moganite (SiO₂), +1.5% strain applied along the [100] axis; DFT-PBEsol; average electron effective mass: 0.51 mₑ; vs experimental value: SiO2 (amorphous): electron mass 0.5 m_e (film, tunnelling effective mass, thermally grown thin oxide, Fowler-Nordheim tunnelling)
Ta2MoO8 (space group Cmm2); DFT-PBEsol; average electron effective mass: 0.64 mₑ
C₁₈H₁₀Cl₂O₂S₂ (space group P-1, triclinic), 4 GPa; r²SCAN+D3(BJ) (remark: doubtful); average electron effective mass: 4.29 mₑ
Au1 Cl1 S2 (space group C222₁, orthorhombic); r²SCAN+D3(BJ) (remark: doubtful: two programs disagree under rev-vdW-DF2); average electron effective mass: 0.84 mₑ